When Co substituting for Al at the (211) twin boundary in θ-CuAl2 (2.71 solute atoms per nm²) is calculated with r2SCAN + Landauer transport (remark: this method missed its lab check on pure metals' clean boundaries; may include another fault beside the boundary; what a magnetic solute adds depends strongly on the functional; the functionals differ on the solute's moment; may not be converged), the specific resistance of one spin channel alone (spin up) is 2.52 fΩ m² and the specific resistance of one spin channel alone (spin down) is 2.78 fΩ m².

When Co at a (11-24)[1-100] STGB in hcp Ru (substituted for Ru, areal solute concentration 1.55 atoms/nm²) is calculated with LDA + Landauer transport (remark: the same calculation in r2SCAN missed its lab check on pure metals' clean boundaries; what a magnetic solute adds depends strongly on the functional; the functionals differ on the solute's moment; may not be converged; its magnetic state is unsure), the specific resistance of one spin channel alone (spin up) is 1.45 fΩ m² and the specific resistance of one spin channel alone (spin down) is 1.45 fΩ m².

When manganese replacing aluminum at a Σ5 (310)[001] symmetrical tilt boundary in CsCl-structured NiAl (solute coverage 3.86 atoms/nm²) is calculated with LDA + Landauer transport (remark: the same calculation in r2SCAN missed its lab check on pure metals' clean boundaries; what a magnetic solute adds depends strongly on the functional; may not be converged), the specific resistance of one spin channel alone (spin up) is 1.15 fΩ m² and the specific resistance of one spin channel alone (spin down) is 1.57 fΩ m².

We ran PBEsol + Landauer transport on the manganese-containing Σ = 7 (321)[-111] symmetrical tilt boundary in face-centred cubic Rh (substituted for Rh, areal solute concentration 3.7 atoms/nm²) (remark: the same calculation in r2SCAN missed its lab check on pure metals' clean boundaries; what a magnetic solute adds depends strongly on the functional; may not be converged) and found that its specific resistance of one spin channel alone (spin up) is 1.12 fΩ m² and its specific resistance of one spin channel alone (spin down) is 1.35 fΩ m².

When Ru at the Σ5 (310)[001] symmetric tilt grain boundary in fcc Cu (substituting for Cu, 4.95 solute atoms per nm²) is calculated with LDA + Landauer transport (remark: the same calculation in r2SCAN missed its lab check on pure metals' clean boundaries; what a magnetic solute adds depends strongly on the functional; the functionals differ on the solute's moment; may not be converged; its magnetic state is unsure), the specific resistance of one spin channel alone (spin up) is 1.25 fΩ m² and the specific resistance of one spin channel alone (spin down) is 1.25 fΩ m².

We ran PBEsol + Landauer transport on the bcc Mo(110) / 9 atomic planes of O-terminated monoclinic MoO2(010) / bcc Mo(110) junction (lowest layer named first, shared in-plane supercell holding 12:3:12 surface cells, peak strain 2.8%, angle between close-packed rows across the lower interface 12°, across the upper 12°) (remark: the same calculation in r2SCAN missed its lab check on sharp joins of pure metals; an idealized interface; a layer is distorted or partly rebuilt; its magnetic state is unsure; a lower structure may exist) and found that its specific resistance of one spin channel alone (spin up) is 7.27 fΩ m² and its specific resistance of one spin channel alone (spin down) is 7.27 fΩ m².

We ran PBEsol + Landauer transport on nickel replacing aluminum at a Σ5 (310)[001] symmetrical tilt boundary in CsCl-structured RuAl (solute coverage 1.18 atoms/nm²) (remark: the same calculation in r2SCAN missed its lab check on pure metals' clean boundaries; what a magnetic solute adds depends strongly on the functional; the functionals differ on the solute's moment; may not be converged; its magnetic state is unsure) and found that its specific resistance of one spin channel alone (spin up) is 4.54 fΩ m² and its specific resistance of one spin channel alone (spin down) is 4.54 fΩ m².

We ran PBEsol + Landauer transport on the bcc Mo(110) / 45.5 O atoms per nm² / hcp Ru(0001) junction (layers listed bottom to top, 14:15 commensurate supercell, up to 1.4% strain, close-packed directions misaligned by 11° between successive crystals) (remark: the same calculation in r2SCAN missed its lab check on sharp joins of pure metals; an idealized interface; its magnetic state is unsure; a lower structure may exist) and found that its specific resistance of one spin channel alone (spin up) is 12.9 fΩ m² and its specific resistance of one spin channel alone (spin down) is 12.9 fΩ m².